DFT results

Calculations on monoclinic WSb2S (space group C2/m) with DFT (r2SCAN) yield an atomic volume of 24 Å³ per atom. With PET-OMat-S (machine-learned potential), we obtain for monoclinic Sc3Te2S2 (space group C2/m) an atomic volume of 24 Å³ per atom. With hybrid DFT (HSE06), we obtain for monoclinic Ba2BiNbO6 (space group C2/m) an atomic volume of 16 Å³ per atom. With DFT (r2SCAN), we obtain for rhombohedral Cs5CuBi2 (space group R-3m) an atomic volume of 47 Å³ per atom.